Calculations on interstitial H in loosely packed, low-density amorphous InGaZnO4 (5.24 g/cm³) (model 8 (168 atoms/cell)) with HISS (remark: a learned potential made the glass; the activation energy is too high, to judge by measurements) yield a percolation threshold energy for long-range hopping above the most stable site, charge state +1 of 1.85 eV.